## RhYGe2 (Immm, No. 71)
DFT-PBE results
theoretical density: 7.31 g/cc
formation energy ΔEcp relative to the most competing phases: -12 meV atom⁻¹
cohesive energy (E_coh): 5.19 eV/atom
density of states at the Fermi energy: 0.29 per eV per atom

## Li2SrSiS4 (I-42m)
DFT-r2SCAN results
theoretical density: 2.61 g/cc
expt.: density = 2.661 g/cm³ (tetragonal, X-ray density)

## FeCuYBaO5 (P4/nmm, No. 129)
DFT-r2SCAN results
theoretical density: 6.19 g/cc
formation energy ΔEcp relative to the most competing phases: -3 meV atom⁻¹
cohesive energy (E_coh): 5.65 eV/atom

## SnRh2Y (Fm-3m, No. 225)
DFT-PBE results
theoretical density: 9.32 g/cc
formation energy ΔEcp relative to the most competing phases: -21 meV atom⁻¹
cohesive energy (E_coh): 5.46 eV/atom
density of states at the Fermi energy: 1.20 per eV per atom